Computed values

| Compound | Symmetry | System | Theory | Remark | Result |
|---|---|---|---|---|---|
| Ti₂AlC MAX phase | - | neutral Al-on-C antisite defect, 32-site supercell | GGA-PBEsol | - | density of states within about 0.4 eV of the Fermi energy 0.478 states/eV per atom |
| TaWS₂Se₂ | P3m1, no. 156 | - | r²SCAN | - | density of states within about 0.4 eV of the Fermi energy 0.335 states/eV per atom |
| CaC2-type lanthanum carbide | - | N-on-C substitution, 1 out of 16 | rev-vdW-DF2 | - | density of states within about 0.4 eV of the Fermi energy 0.339 states/eV per atom |
| ordered Hf₀.₂₅Zr₀.₂₅Ti₀.₅Si | Pm, no. 6 | - | PW91 | - | density of states within about 0.4 eV of the Fermi energy 0.372 states/eV per atom |
| NbWS₂Se₂ | P3m1, no. 156 | neutral Nb-on-W antisite defect, 24-site supercell | PBE+D3(BJ) | doubtful | density of states within about 0.4 eV of the Fermi energy 0.514 states/eV per atom |
| CSi₅ | C2/m, no. 12 | - | vdW-DF-cx | - | density of states within about 0.4 eV of the Fermi energy 0.077 states/eV per atom |
| MoAlB MAB phase | - | - | LDA | - | density of states within about 0.4 eV of the Fermi energy 0.222 states/eV per atom |
| Ir₅Co₃Al₈ | Amm2, no. 38 | - | GGA-PBE | - | density of states within about 0.4 eV of the Fermi energy 0.297 states/eV per atom |
| PtSTe | P3m1, no. 156 | - | GGA-PBE | - | density of states within about 0.4 eV of the Fermi energy 0.279 states/eV per atom |
| La₅Sn₃ | P6₃/mcm, no. 193 | neutral H at an interstitial site, 32-site supercell | LDA | - | density of states within about 0.4 eV of the Fermi energy 0.949 states/eV per atom |
| Be₄NiSi | F4̄3m, no. 216 | - | PW91 | doubtful | density of states within about 0.4 eV of the Fermi energy 0.248 states/eV per atom |
| MnP-type platinum monosilicide | - | neutral Si-on-Pt antisite defect, 32-site supercell | r²SCAN | - | density of states within about 0.4 eV of the Fermi energy 0.267 states/eV per atom |
| PtNiCu₂Al₄ | Pmm2, no. 25 | - | GGA-PBE | - | density of states within about 0.4 eV of the Fermi energy 0.255 states/eV per atom |
| HfSnS2Se2 | - | Cl substituting for S in a sheet, 25% Cl | GGA-PBEsol | - | density of states within about 0.4 eV of the Fermi energy 0.177 states/eV per atom |
| NbVW₂ | P2/m, no. 10 | Re-on-W substitution (next to 4 V and 4 W), dopant: Re, 25% | AM05 | - | density of states within about 0.4 eV of the Fermi energy 0.642 states/eV per atom |
| HfZr₂N₃ | C2/m, no. 12 | - | r²SCAN | - | density of states within about 0.4 eV of the Fermi energy 0.304 states/eV per atom |
| CoNi₃Si₈ | Cmmm, no. 65 | As-on-Si substitution (next to 2 Co, 2 Ni and 6 Si), dopant: As, 12.5% | LDA | - | density of states within about 0.4 eV of the Fermi energy 0.283 states/eV per atom |
| InGaNAs | R3m, no. 160 | neutral Ga-on-As antisite defect, 28-site supercell | GGA-PBEsol | - | density of states within about 0.4 eV of the Fermi energy 0.150 states/eV per atom |
| Si₄GeC₃ | P4̄3m, no. 215 | H-on-C substitution, dopant: H, 8.33% | LDA | - | density of states within about 0.4 eV of the Fermi energy 0.071 states/eV per atom |
| Ti₃NiSi₄ | Pm, no. 6 | neutral Si-site vacancy (next to 2 Ni, 2 Si and 5 Ti), 32-site supercell | r²SCAN | doubtful: the average over energy may be far from the value at the Fermi level itself, and can even change the other way | density of states within about 0.4 eV of the Fermi energy 0.515 states/eV per atom |
| VFeCoGe | F4̄3m, no. 216 | - | GGA-PBE | - | density of states within about 0.4 eV of the Fermi energy 0.712 states/eV per atom; highest spin magnetic moment among all atomic sites 1.135 μ_B |
| TiAl₃O₆ | R3, no. 146 | - | GGA-PBEsol | doubtful | density of states within about 0.4 eV of the Fermi energy 0.337 states/eV per atom; spin polarisation near the Fermi level 97.61 % |
| ordered Hf₀.₅Zr₀.₅SeTe | P3m1, no. 156 | I-on-Se substitution (next to 3 Hf), 1 out of 8 | LDA | doubtful | density of states within about 0.4 eV of the Fermi energy 0.271 states/eV per atom |
| FePtNi | P3m1, no. 156 | - | LDA (VWN) | - | density of states within about 0.4 eV of the Fermi energy 1.022 states/eV per atom; spin polarisation near the Fermi level -42.98 %; highest spin magnetic moment among all atomic sites 2.725 μ_B |